Compound	Space group	Functional	Remark	Energy of mixing from CuInSe2 and CuBSe2 in the I-42d structure [meV/atom]
Cu2InBSe4	I-4	MS2	doubtful: it includes the strain energy of another functional's geometry	27.01